Simulation summary

Calculations on InGaSSe in P3m1 with PBE+D3(BJ) yield a cell volume per atom of 25.4 Å3/atom.
Calculations on PdPtSi in F-43m (+1.5% biaxial strain in the (001) plane) with PBE (remark: doubtful) yield a strain energy of 2.410 meV/atom.